When the wet-etch scission of the Si-N bond in the silicon oxynitride cluster Si(OSiH3)2(NH2)-NHSiH3 by HF plus H3PO4 (associative mechanism, 3 additional explicit waters, preformed etchant complex at 1 mol/L) is calculated with ωB97M-V/SMD//B3LYP-D4 (remark: this method missed its lab check), the electronic energy of the sixth intermediate relative to the separated reactants (adduct) is -147.3 kJ/mol, the electronic energy of the seventh transition state relative to the separated reactants (Si-N breaks) is -106.5 kJ/mol and the electronic energy change from the isolated reactants to the product complex is -165.5 kJ/mol.